First-principles data

crystal	symmetry	case	theory	remark	surface formation energy [J m-2]
Hf5VRu4	P4/mmm	(110) surface, 6.8 Å film	DFT-HSE06	doubtful: it includes the strain energy of another functional's geometry	2.20
Y<sub>4</sub>Au<sub>5</sub>In(110) slab	P4/mmm	thickness t = 10.0 Å	DFT-PBEsol	-	0.96
RbTiSe2	C2/c	(001) surface, 11.0 Å film	r2SCAN+rVV10	doubtful: it includes the strain energy of another functional's geometry	0.71
Ca2MgS3	Immm	(010) surface, 13.8 Å film	PET-OMat-S+D3(BJ) (machine-learned potential)	-	0.64